Simulation summary

Neutral interstitial rubidium (Rb_i) in hcp Rb (36 atoms per supercell) was studied in r²SCAN, where its mean density of states in a window of roughly ±0.4 eV centred on E_F equals 0.845 states/eV per atom. Within PBEsol, Zn2SiO4 (R-3) is found to have a hole effective mass (harmonic mean over directions) of 2.951 m₀. Within vdW-DF-C09, MgLaNi2Ga2 (P-3m1) is found to have a calculated electronic band gap of 0.0 eV. Substitutional gallium on the silicon site (Ga_Si) (next to 3 Ni and 6 Ti) in TiNiSi (P-62m) (site fraction 1/9) was studied in HSE06, where its substitution energy E_sub equals 1.2 eV. Within HSE06, the CsCdAs (100) surface (P4/nmm) (d_slab = 6.9 Å) is found to have a calculated electronic band gap of 0.8 eV. A neutral vacant lithium site (Va_Li) (11-fold site) in hexagonal Li3Sb (biaxially strained by +2.4% in the (0001) plane, supercell of 24 atoms, antimony-rich) was studied in PBEsol, where its energy of formation equals 0.9 eV. A neutral Ge vacancy (site 4 of 6) in Sn7Ge6Si3 (Pm) (32-atom cell, from the pure elements) was studied in PBEsol, where its energy of formation equals 0.5 eV. the Ti3Pt2PdZn2Al (010) surface (Amm2) (d_slab = 12.8 Å) was studied in PBEsol, where its WF equals 4.5 eV. Cu2Pt3Ag4 (Imm2) was studied in PBEsol, where its average volume per atom equals 15 Å³ per atom. Within PET-OMAD-S (machine-learned potential), the ordered Mg0.2Zn0.8S0.6Te0.4 (11-20) surface (R3m) (d_slab = 8.0 Å) is found to have a surface energy γ of 0.2 J m⁻². Within LDA, substitutional germanium on the aluminum site (Ge_Al) in V7Al (R-3m) (site fraction 1/4) (remark: doubtful: it includes the strain energy of another functional's geometry) is found to have a substitution energy E_sub of -0.4 eV. The (010) surface of MgZn3SSe3 (Cm) (4.0 Å film) was studied in r2SCAN+D4, where its electron affinity (EA) equals 3.0 eV. Within MACE-MPA-0 (machine-learned potential), ordered Mg0.2Cd0.4Hg0.4S (Imm2) is found to have a bulk modulus B of 50 GPa. Within SevenNet-l3i5 (machine-learned potential), a neutral vacant nitrogen site (Va_N) (next to 2 Al and 2 In) in ordered In0.75Al0.25N (Amm2) (relative to the pure elements, supercell of 32 atoms) is found to have an energy of formation of 2.7 eV. Within optPBE-vdW, Mg substituting for Mn in MnPd5S (P4/mmm) (1 in 4) is found to have a mean density of states in a window of roughly ±0.4 eV centred on E_F of 0.444 states/eV per atom, a degree of spin polarisation around E_F of 12.02 %, a net magnetic moment of the simulation cell (spin only) of 14.57 Bohr magnetons and a highest spin moment of any atom of 4.063 Bohr magnetons. the NaCuZrTe3 (001) surface (Pnma) (d_slab = 5.4 Å) was studied in r²SCAN, where its electron affinity (EA) equals 4.1 eV. Within r²SCAN, the Y3Cu4Zn2 (010) surface (C2/m) (d_slab = 8.5 Å) is found to have a WF of 3.6 eV. Sc2InSi2 (P4/mbm) was studied in PBEsol, where its elastic stiffness coefficient c33 equals 161.1 GPa, its elastic stiffness coefficient c44 equals 82.87 GPa, its highest Γ-point phonon frequency of the simulation cell equals 435.9 cm-1, its Voigt-Reuss-Hill Poisson ratio ν_VRH equals 0.231, its polycrystalline longitudinal elastic wave velocity v_l equals 6.162 km/s and its transverse wave speed c_T in a polycrystalline solid equals 3.647 km/s. Within PBEsol, LaPdAl11 (C2/m) is found to have a mean density of states in a window of roughly ±0.4 eV centred on E_F of 0.439 states/eV per atom. the LaRhNiSnSb (100) surface (P4/nmm) (d_slab = 6.6 Å) was studied in r2SCAN+rVV10 (remark: doubtful), where its mean density of states in a window of roughly ±0.2 eV centred on E_F equals 0.690 states/eV per atom. Within PBEsol, NbMoPt14 (P4/mmm) is found to have a mean density of states in a window of roughly ±0.4 eV centred on E_F of 0.910 states/eV per atom. the MnFe2Ni3 (110) surface (Amm2) (d_slab = 6.1 Å) was studied in PBEsol, where its calculated electronic band gap equals 0.0 eV. Within r2SCAN+rVV10, substitutional rhodium on the tellurium site (Rh_Te) in InSiTe3 (P-31m) (site fraction 1/18) (remark: doubtful: it includes the strain energy of another functional's geometry) is found to have a substitution energy E_sub of 1.9 eV. Within PET-OMat-S (machine-learned potential), In2AlAs3 (P6_3mc) is found to have an average volume per atom of 27 Å³ per atom. Within PBEsol, the Zr5In (100) surface (Cmmm) (d_slab = 8.8 Å) is found to have a surface energy γ of 1.7 J m⁻². In experiments on undoped WO3 (phase not stated), the band gap is 2.7 eV (indirect, approximate). Within rVV10, P substituting for O (next to 1 W) in WO3 (P63/mcm) (1 in 18) is found to have a calculated maximum bandgap in the neighbourhood of the Fermi energy of 0.466 eV and a calculated occupied-unoccupied gap of 0.142 eV. Within PBEsol+DMFT, MgNi2O4 (I4_1/amd) is found to have a maximum PM-phase persistent d-shell moment of 0.977 Bohr magnetons and an instantaneous d-shell moment (maximum over sites) of 1.347 Bohr magnetons. the Pd3AuSn6 (11-20) surface (R-3m) (d_slab = 8.8 Å) was studied in PBEsol, where its surface energy γ equals 0.8 J m⁻². the Nb2Te3 (100) surface (C2/m) (d_slab = 6.2 Å) was studied in optB88-vdW, where its mean density of states in a window of roughly ±0.2 eV centred on E_F equals 0.547 states/eV per atom. Mg4Sc5Au (P4/mmm) was studied in r2SCAN+SOC, where its mean density of states in a window of roughly ±0.4 eV centred on E_F equals 0.906 states/eV per atom. the VRh (100) surface (Cmmm) (d_slab = 14.4 Å) was studied in HISS, where its mean density of states in a window of roughly ±0.2 eV centred on E_F equals 0.442 states/eV per atom. Within HSE06, Cu2InBS4 (I-4) is found to have a calculated maximum bandgap in the neighbourhood of the Fermi energy of 2.495 eV and a calculated occupied-unoccupied gap of 2.495 eV.